First-principles data

r2SCAN predicts that gallium at the indium position (site 8 of 8) in In$_8$As$_5$Sb$_3$ in Pm, #6 (1/16 substitution) has a lattice constant a of 6.239 Å, a lattice constant b of 4.418 Å, a lattice constant c of 17.71 Å, a mean distance from the doped site to its 4 nearest neighbours of 2.559 Å and a change in volume per atom of -1.300 %.
PBEsol gives Fe$_2$CoNi$_4$ intermetallic in R3m, #160 a lattice constant a of 2.458 Å, a lattice constant c of 42.49 Å, a density of 9.083 g/cm³, a mean distance to the nearest neighbour of 2.458 Å and a shortest distance between two atoms of 2.458 Å.
PBEsol gives vanadium at the cobalt position in cobalt boride (Co$_2$B) in I4/mcm, #140 (1/16 substitution) a lattice constant a of 4.935 Å, a lattice constant c of 4.172 Å, a mean distance from the doped site to its 15 nearest neighbours of 2.455 Å and a change in volume per atom of 1.016 %.
PBEsol gives GaSn$_2$Bi intermetallic in I$\bar{4}$2d, #122 a lattice constant a of 6.420 Å, a lattice constant c of 12.94 Å, a density of 6.429 g/cm³, a mean distance to the nearest neighbour of 2.722 Å and a shortest distance between two atoms of 2.650 Å.
r2SCAN gives copper bismuth oxide (Cu$_2$BiO$_4$) in C2/c, #15 a lattice constant a of 8.171 Å, a lattice constant b of 9.696 Å and a lattice constant c of 5.778 Å.
r2SCAN gives RhRu$_6$ intermetallic in C2/m, #12 a lattice constant a of 4.637 Å, a lattice constant b of 2.675 Å, a lattice constant c of 15.40 Å, a density of 12.40 g/cm³, a mean distance to the nearest neighbour of 2.660 Å and a mean distance from Rh to its 12 nearest neighbours of 2.690 Å.
r2SCAN gives HfAuZn$_4$ intermetallic in Cmmm, #65 a lattice constant a of 4.303 Å, a lattice constant b of 7.456 Å, a lattice constant c of 5.898 Å, a density of 11.18 g/cm³, a mean distance to the nearest neighbour of 2.619 Å and a mean distance from Au to its 14 nearest neighbours of 2.899 Å.
r2SCAN predicts that SrAl$_{12}$ intermetallic in I4/mmm, #139 has a lattice constant a of 9.334 Å and a lattice constant c of 5.390 Å.
r2SCAN gives AlNb$_4$C$_3$ MAX phase a lattice constant a of 3.140 Å and a lattice constant c of 24.29 Å. Experimentally, it has a = 3.123, c = 24.109 Å (413 MAX phase).
r2SCAN+rVV10 predicts that O substituting for N in r-BN in R3m (1 in 32) has a lattice constant a of 2.501 Å, a mean distance from the doped site to its 3 nearest neighbours of 1.492 Å and a change in volume per atom of -1.306 %.
HSE06 predicts that lead cadmium tin selenide (Pb$_2$CdSnSe$_4$) in R3m, #160 has a lattice constant a of 4.259 Å, a lattice constant c of 41.54 Å, a density of 7.339 g/cm³, a mean distance to the nearest neighbour of 2.977 Å and a shortest distance between two atoms of 2.869 Å.
r2SCAN predicts that Hg$_2$Cd$_3$Se$_2$Te$_3$ in Cm, #8 has a lattice constant a of 7.851 Å, a lattice constant b of 4.532 Å and a lattice constant c of 18.65 Å.
r2SCAN gives LaYAl$_2$ intermetallic in P4/mmm, #123 a lattice constant a of 3.715 Å, a lattice constant c of 7.391 Å, a density of 4.587 g/cm³, a mean distance to the nearest neighbour of 3.162 Å and a shortest distance between two atoms of 3.108 Å.
r2SCAN gives CdFe2O4 in I41/amd a lattice constant a of 6.120 Å and a lattice constant c of 8.820 Å.
r2SCAN gives Li substituting for Mg in CaMgLaAg in P4mm (1 in 8) a lattice constant a of 3.812 Å, a lattice constant c of 7.917 Å, a mean distance from the doped site to its 14 nearest neighbours of 3.631 Å and a change in volume per atom of -0.051 %.
r2SCAN gives selenium at the phosphorus position in ZnY$_8$P$_3$Te$_4$ in R$\bar{3}$m, #166 (1/6 substitution) a lattice constant a of 8.334 Å, a lattice constant c of 21.09 Å, a mean distance from the doped site to its 6 nearest neighbours of 2.920 Å and a change in volume per atom of 0.344 %.